Pd₁₂In₃Sn (space group P4/mmm) was studied in vdW-DF2, where its DOS near E_F (about ±0.4 eV) equals 0.710 states/eV per atom.
Ta₄ReTe₁₀ (space group Cm) (ε_biax = +2% in the (001) plane, all other strains zero) was studied in DFT (LDA), where its DOS near E_F (about ±0.4 eV) equals 0.542 states/eV per atom.
Within DFT-HSE06, WMoRu5Ir (space group P1) is found to have a DOS near E_F (about ±0.4 eV) of 0.628 states/eV per atom.
CuMoSe4 (space group P-1) (P-1 order with 67% unlike pairs) was studied in DFT-HSE06 (remark: doubtful: a label or description may not fit the structure that was computed), where its DOS near E_F (about ±0.4 eV) equals 0.410 states/eV per atom.